Computed values

Mo$_3$NbW(1 0 0) surface (I4mm) (11.1 Å film) was studied in HSE, where its theoretical bandgap equals 0.00 eV.
BiO$_3$Sr (C2/m) was studied in HSE, where its theoretical bandgap equals 1.22 eV.
Within GGA-PBEsol, Co$_4$NiRu$_5$ (P4/m) is found to have a theoretical bandgap of 0.00 eV.
Within GGA-PBEsol, AgAs$_3$Ge$_2$ (Cc) is found to have a theoretical bandgap of 0.00 eV.
Within HSE12s, Ag$_4$CuMg$_5$(1 0 1) surface (P4/mmm) (12.6 Å film) is found to have a theoretical bandgap of 0.00 eV.
Within HSE, Al$_2$Ga$_3$P$_2$Sb$_3$(0 1 0) surface (Cm) (8.3 Å film) is found to have a theoretical bandgap of 1.49 eV.
BeGeP$_2$ (Fdd2) was studied in TASK, where its theoretical bandgap equals 1.36 eV.
B$_2$Hf$_2$Mn(1 0 1) surface (P4/mbm) (8.7 Å film) was studied in HSE, where its theoretical bandgap equals 0.00 eV.
Within r²SCAN, the (001) surface of Pt2Ni (I4/mmm) (22.0 Å film) is found to have a theoretical bandgap of 0.00 eV.
Within HISS, Al$_2$Ga$_2$NP$_3$(11$\bar{2}$0) surface (R3m) (5.5 Å film) is found to have a theoretical bandgap of 1.72 eV.
Within vdW-DF2, Al$_2$Au$_6$Cu(0 0 1) surface (Fmmm) (6.2 Å film) is found to have a theoretical bandgap of 0.00 eV.
CsSnSb (C2/m) was studied in r2SCAN+SOC, where its theoretical bandgap equals 0.00 eV.
Within r²SCAN, TiGeO4 (I41/a) is found to have a theoretical bandgap of 3.08 eV.
BaLiP(11$\bar{2}$0) surface (P$\bar{6}$m2) (13.1 Å film) was studied in GGA-PBEsol, where its theoretical bandgap equals 0.57 eV.
As$_2$PtRb$_2$(1 0 0) surface (Cmcm) (9.9 Å film) was studied in HLE16, where its theoretical bandgap equals 0.00 eV.
Within HSE, AlAsCa$_2$Ge(0 1 0) surface (P2$_1$/m) (4.2 Å film) is found to have a theoretical bandgap of 0.82 eV.
AgAl$_8$Au$_6$CuLa$_4$ (I$\bar{4}$2m) was studied in HSE, where its theoretical bandgap equals 0.00 eV.
Within HSEsol, a freestanding sheet of Hf$_3$S$_4$Se$_2$ (P31m) (2 layers) is found to have a theoretical bandgap of 1.59 eV.
Within HSE, a (0 0 1)-oriented surface of AgNO$_3$ (silver nitrate) (P2$_1$2$_1$2) (5.1 Å film) is found to have a theoretical bandgap of 4.42 eV.
Within HSE12, the (11-20) surface of MgCdSSe (P3m1) (6.3 Å film) is found to have a theoretical bandgap of 3.69 eV.
AuCuSi$_2$Sr (I$\bar{4}$m2) was studied in r2SCAN+SOC, where its theoretical bandgap equals 0.00 eV.
Within GW (G0W0 from HSE06), Rb$_2$SSe$_3$SrZn$_2$ (Cm) is found to have a theoretical bandgap of 3.36 eV.
Al4SbTe3 (I4/mmm) was studied in GGA-PBEsol, where its theoretical bandgap equals 0.00 eV.
Within HSE12s, a freestanding sheet of NbOBr$_2$ (niobium oxide dibromide) (P$\bar{1}$) (1 layer) is found to have a theoretical bandgap of 1.86 eV.
Ni$_5$Si$_2$(0 1 0) surface (Cccm) (11.0 Å film) was studied in HSE03, where its theoretical bandgap equals 0.00 eV.
Within PBEsol+DMFT, Fe$_2$Pd$_5$Pt$_2$(0 1 0) surface (C2/m) (3.8 Å film) is found to have a theoretical bandgap of 0.00 eV.
Within GGA-PBEsol, Pb$_4$SSe$_4$Sn(1 0 0) surface (I4/m) (19.1 Å film) is found to have a theoretical bandgap of 0.47 eV.
Within GGA-PBEsol, NbV$_4$W$_5$(1 1 0) surface (P4/mmm) (8.7 Å film) is found to have a theoretical bandgap of 0.00 eV.
The (10-10) surface of V2Fe3Si (P63/mmc) (8.0 Å film) was studied in GGA-PBEsol (remark: doubtful), where its theoretical bandgap equals 0.00 eV.
Within PBEsol+D3(BJ), AlInPSb(0 1 0) surface (Cc) (8.5 Å film) is found to have a theoretical bandgap of 1.11 eV.
Within HSE06+D3(BJ), a sheet of Hf2VS6 (R-3) (1 layer) (remark: doubtful) is found to have a theoretical bandgap of 0.75 eV.
Within HSE, Al$_3$B$_3$N$_3$PSb$_2$ (P31m) is found to have a theoretical bandgap of 0.34 eV.